{"compound": "B1 ClLi", "system": "+2% biaxial strain in the (111) plane", "method": "GGA-PBE", "strain-induced change in total energy [meV/atom]": 3.003, "mean in-plane normal stress in the tension-positive convention [GPa]": 1.350}
{"compound": "CoCu₂Pt₂", "space_group": "R3m, No. 160", "system": "+1.5% uniaxial strain along [11-20]", "method": "EAM (force field)", "strain-induced change in total energy [meV/atom]": 1.122, "σ (uniaxial, tension positive) [GPa]": 1.887}
{"compound": "S₃SeSnTa", "system": "nanosheet, +1% biaxial strain in its plane", "method": "SevenNet-0 (machine-learned potential)", "strain-induced change in total energy [meV/atom]": 1.237, "mean in-plane stress (σxx + σyy)/2 (negative in compression) [N/m]": 0.501}
{"compound": "ordered Sn₀.₂Si₀.₈C", "space_group": "Imm2, No. 44", "system": "-3% biaxial strain in the (001) plane", "method": "GFN1-xTB (tight binding)", "strain-induced change in total energy [meV/atom]": 22.71, "mean in-plane normal stress in the tension-positive convention [GPa]": -10.75}
{"compound": "Zn2SeTe", "space_group": "P2", "system": "-1.2% biaxial strain in the (100) plane", "method": "Stillinger-Weber (force field)", "remark": "doubtful: it relaxed to a cell whose proportions differ from the given one's by over 8%", "strain-induced change in total energy [meV/atom]": 2.827, "mean in-plane normal stress in the tension-positive convention [GPa]": -1.568}
{"compound": "ordered In₀.₅Ga₀.₅As", "space_group": "Cm, No. 8", "system": "+1.6% uniaxial strain along [010]", "method": "GGA-PBE", "strain-induced change in total energy [meV/atom]": 1.558, "σ (uniaxial, tension positive) [GPa]": 1.204}
{"compound": "As₃Ga₇P₄", "space_group": "R3, No. 146", "system": "-0.5% biaxial strain in the (0001) plane", "method": "GFN1-xTB (tight binding)", "strain-induced change in total energy [meV/atom]": 0.489, "mean in-plane normal stress in the tension-positive convention [GPa]": -0.699}
{"compound": "AgBrClNa", "space_group": "R3m, No. 160", "system": "+2% biaxial strain in the (0001) plane", "method": "PBE+D3", "strain-induced change in total energy [meV/atom]": 2.006, "mean in-plane normal stress in the tension-positive convention [GPa]": 0.657}